Computed values

1. (101) surface of α-cristobalite SiO<sub>2</sub> with a single-silanol density of 4.9 nm⁻², C atom (in C2H6NSi; bonded to 3 H and N) of the adsorbed product of the step O-SiH(NMe2)2* → O-SiH(NMeCH2)* + HNMe2 (earlier: SiH(NMe2)3 binds at O-H and loses NMe2 as HNMe2), coverage 0.61 × 10¹⁴ cm⁻²: PBEsol ΔSCF on r2SCAN+rVV10 geometries (remark: not checked against measurements; the product may have lower forms) core-level C 1s binding-energy shift (relative to C bonded to 3 H and N in gaseous SiH(NMe2)3) 0.24 eV
2. pristine (0001) facet of α-phase Al<sub>2</sub>O<sub>3</sub>, C atom (in C6H18N3Zr; bonded to 3 H and N; C-N 1.47 Å; one of 5 alike) of reacted ZrCp(NMe2)3 (split into C6H18N3Zr (on Al and O) and C5H5 (on Al)), coverage 0.73 × 10¹⁴ cm⁻²: HSE06 ΔSCF on r2SCAN+rVV10 geometries (remark: not checked against measurements; other products may be lower) core-level C 1s binding-energy shift (relative to C bonded to 3 H and N in gaseous ZrCp(NMe2)3) 0.11 eV
3. amorphous HfO<sub>2</sub> with a surface OH density of 6.7 nm⁻², C atom (bonded to 3 H and F) of intact adsorbed CH3F, coverage 0.84 × 10¹⁴ cm⁻²: PBEsol ΔSCF on r2SCAN+rVV10 geometries (remark: not checked against measurements; one small patch, and a learned potential made the glass; less sure, as electrons probably drifted into a level that the hole pulls down) core-level C 1s binding-energy shift (relative to C bonded to 3 H and F in gaseous CH3F) -1.31 eV